First-principles data

a-InGaZnO₄ obtained at a quenching rate of 270 K ps⁻¹, Ga atom (bonded to 5 O; 3.68 Å from the defect) at an O vacancy holding two H (charge 0; as two H on metals; the missing O was bonded to 3 Zn; nearest metals Zn at 1.6 Å, Zn at 2.1 Å, Zn at 2.3 Å, Zn at 3.1 Å and In at 3.7 Å)
functional: LAK on r2SCAN geometries
remark: such values missed their lab check; a learned potential made the glass
nuclear quadrupole coupling constant C_Q of ⁷¹Ga: 25.1 MHz